DFT results

* ScNiZnAl (space group F4̄3m): DFT-r2SCAN electrical resistivity of a square nanowire 8 nm wide at room temperature (r2SCAN) 34.9 μΩ·cm
* TiSnOF₄ (space group P4): r²SCAN with independent particles and HSE06's gap, where absorption reaches 1 per μm (remark: by direct transitions alone, 0.22 eV above the indirect gap) absorption onset (α = 1 μm⁻¹) 4.84 eV
* Mg₆V₄As₂O₂₁ (space group C2): DFT-r2SCAN (remark: without LO-TO splitting) top zone-centre optical mode 996 cm⁻¹
* NaLiY₂O₄ (space group C2): DD-r²SCANH with spin-orbit coupling lowest direct band-to-band transition energy minus band gap in DD-r2SCANH 0.00 eV
* BaTeS3 (space group P21/m): r²SCAN with independent particles and HSE06's gap ion-clamped dielectric constant within the independent-particle approximation (IPA) 5.60, polarization-dependent absorption edge shift 0.34 eV, theoretical maximum solar cell efficiency for a film 500 nm thick 5.4 %, absorption coefficient at 589 nm 0.00 per μm
* LiBeSb (space group F4̄3m): DFT-r2SCAN magnetization M 0.0 μ_B/atom
* RbAgSb₂Te₄ (space group R3̄m): r²SCAN+rVV10 formation energy per atom -0.3 eV per atom
* Sr2CoSbO6 (space group P-1): r²SCAN+U average volume per atom 12 Å3/atom
* ThNBr (space group P4/nmm): DFT-HSE06 calculated band gap 3.6 eV
* YMgCBr (space group P3̄m1): HSE06+D3 calculated band gap 2.6 eV
* Li₂Tl (space group Cmcm): DFT-r2SCAN calculated density 6.38 g/cm³, formation energy ΔEcp relative to the most competing phases -8 meV atom⁻¹, cohesive energy 2.02 eV per atom, density of states at the Fermi level 0.27 per eV per atom
* Y₃Si₃F₂ (space group Cmcm): r²SCAN+rVV10 maximum plasma frequency over all directions 3.89 eV, intermediate-to-minimum plasma frequency ratio 5.0
* ThSe (space group P6̄m2): DFT-r2SCAN magnetization M 0.0 μ_B/atom
* Cu₃Zr₅Te₁₂ (space group P3̄m1): DFT-PBEsol formation energy per atom -0.7 eV per atom
* RbCaH3 (space group Pm-3m): the Bethe-Salpeter equation (on r²SCAN's bands) S1 exciton binding energy (BSE) 0.849 eV, splitting between the lowest singlet and the lowest bright exciton 77 meV, E(first non-dark singlet) − E(S1) 77 meV, total oscillator strength f_tot of the first bright exciton 9.09 per nm³, oscillator strength f of the lowest-energy bright exciton, maximized over light polarization 9.1 per nm³, exciton singlet–triplet splitting 370.4 meV
* Mg₆CdIn (space group P6̄m2): DFT-r2SCAN average volume per atom 22 Å3/atom